Simulation summary

compound	symmetry	functional	result
Rb2NaNpS4	P2/m	r²SCAN+rVV10	theoretical minimum direct band gap 0.86 eV; theoretical band gap including spin-orbit coupling 0.70 eV
KCeBr4	C2/m	HSE06	theoretical minimum direct band gap 4.31 eV
AcNp2O8	C2/m	HSE06	theoretical minimum direct band gap 0.36 eV
K3NaBe2H8	P-3m1	HSE06	theoretical minimum direct band gap 6.10 eV; theoretical band gap including spin-orbit coupling 5.61 eV
C14H20O3S	C2	HSE06	theoretical minimum direct band gap 5.17 eV; theoretical band gap including spin-orbit coupling 5.08 eV
Li2CaEuF8	I-4	HSE06	theoretical minimum direct band gap 0.52 eV
CoAl2Br8	C2/m	HSE06	theoretical minimum direct band gap 3.71 eV
AgAuCl2	C2/m	r²SCAN+rVV10	theoretical minimum direct band gap 2.68 eV; theoretical band gap including spin-orbit coupling 2.34 eV